{"compound": "monoclinic HfO2", "space_group": "P21/c", "system": "N on O's site next to interstitial H, on the O site with 4 Hf neighbours at a mean 2.20 Å, net spin 1 μB at charge -1 and 0 μB at charge -2, in a metastable form at charge -1", "method": "HSE06", "remark": "one charge is never the lowest (negative U); the pair isn't bound at some charges; such values missed their lab check", "emission width at 0 K (electron capture at charge -1) [eV]": 0.61}